GGA-PBEsol run on HfTiSi8C10 (space group Cm) (remark: doubtful: it includes the strain energy of another functional's geometry) finished: energy relative to the composition-weighted average of TiSi4C5 and HfSi4C5 in their Imm2 forms = 0.459 meV per atom
rev-vdW-DF2 run on Mo4SSeTe6 (space group Pm), Fe(Mo) (site 1 of 4), sublattice concentration 1/8 (remark: doubtful) finished: energy of substitution = 1.51 eV
GGA-PBE run on K2Au8SnGe3 (space group Fmm2) finished: mass per unit volume = 10.19 g/cm^3, mean nearest-neighbour (NN) spacing = 2.785 Å, a = 8.097 Å, lattice constant b = 12.74 Å, c = 12.58 Å, average bond length from Sn to its 8 closest atoms = 2.927 Å
GGA-PBEsol run on AgAsO2 (space group C2) finished: cell volume per atom = 16.2 Å³ per atom
GGA-PBEsol run on WC-type NbN, (11-20) slab, 8.8 Å thick film finished: work function Φ = 4.16 eV; vs observed: NbN (phase not stated): work function 3.92 eV
GGA-PBE run on Pb3GeSn2 (space group P3m1) finished: calculated band gap Eg = 0.00 eV
r²SCAN run on CoPt, thin (11-20)-oriented layer, around 8 Å thick, {110} surface in the parent cubic setting, substitutional Ir on the outermost Co sites finished: work function Φ = 5.13 eV
r²SCAN run on ferroelectric NaNO2, (100) slab, 7.1 Å thick film finished: ionization potential = 5.85 eV
WC run on Bi3SbSeTe5, V(Te)^0 (site 5 of 5) in a sheet, 20 atoms per supercell (remark: doubtful) finished: conduction band minimum below the vacuum level = 4.57 eV
PET-OMAD-S (machine-learned potential) run on Ba2Sb (space group I4/mmm), (100) slab, 10.6 Å thick film finished: surface energy σ = 0.27 J m-2
GGA-PBE run on Co6Pd (space group C2/m), (100) slab, 12.6 Å thick film finished: surface energy σ = 2.12 J m-2
GGA-PBEsol run on Pb2SSe (space group P4/nmm), (100) slab, 6.4 Å thick film finished: mean nearest-neighbour (NN) spacing = 2.692 Å, vertical distance between the film's topmost and bottommost nuclei = 4.168 Å, minimum nearest-neighbour distance = 2.513 Å